Calculated properties

Ba2AuN in R-3m by DFT-PBEsol → lowest optical-branch frequency at the BZ center (negative for an imaginary mode) 54.27 cm-1
Sr3TiSiO7 in I4mm by MACE-MPA-0+D3(BJ) (machine-learned potential) → lowest optical-branch frequency at the BZ center (negative for an imaginary mode) -119.8 cm-1
CdHg4Se2Te3 in I-4m2 by SevenNet-l3i5 (machine-learned potential) → lowest optical-branch frequency at the BZ center (negative for an imaginary mode) 16.44 cm-1
ScTiCu2 in P4/mmm by PET-OMat-S (machine-learned potential) → lowest optical-branch frequency at the BZ center (negative for an imaginary mode) 130.5 cm-1
Cd4HgSTe4 in R3m by PET-OMAD-S (machine-learned potential) → lowest optical-branch frequency at the BZ center (negative for an imaginary mode) 16.96 cm-1
La6ZnCuAl6Si4 in P-62m by PET-MAD-S 1.6 (machine-learned potential) → lowest optical-branch frequency at the BZ center (negative for an imaginary mode) 65.67 cm-1
tetragonal CHN by DFT (LDA) → lowest optical-branch frequency at the BZ center (negative for an imaginary mode) 256.2 cm-1
Ca3CoNb2O9 in P-3m1 by CHGNet 0.3.0 (machine-learned potential) → lowest optical-branch frequency at the BZ center (negative for an imaginary mode) -204.0 cm-1
LiCd2GaSe4 in I-4 by DFT (LDA) → lowest optical-branch frequency at the BZ center (negative for an imaginary mode) 48.26 cm-1
Ta4CuAgGa2 in Pm by PET-OMat-S (machine-learned potential) → lowest optical-branch frequency at the BZ center (negative for an imaginary mode) 58.89 cm-1
La2SiBr2 in R-3m by rVV10 → lowest optical-branch frequency at the BZ center (negative for an imaginary mode) 64.65 cm-1
orthorhombic SiSe2 in Ibam by MACE-MPA-0+D3(BJ) (machine-learned potential) → lowest optical-branch frequency at the BZ center (negative for an imaginary mode) 49.65 cm-1
Fe2NiSn in P4/mmm, on the lattice of Ir2NiSn by DFT-HSE06 → lowest optical-branch frequency at the BZ center (negative for an imaginary mode) 96.90 cm-1
CH6F6N3As in R-3m, at 3 GPa by rVV10 → lowest optical-branch frequency at the BZ center (negative for an imaginary mode) 75.41 cm-1
BaSrScRuO6 in F-43m by SevenNet-0 (machine-learned potential) (remark: not the ground state) → lowest optical-branch frequency at the BZ center (negative for an imaginary mode) -60.88 cm-1
Ga2AlAs2P in P3m1 by PET-OMAD-S (machine-learned potential) → lowest optical-branch frequency at the BZ center (negative for an imaginary mode) 36.78 cm-1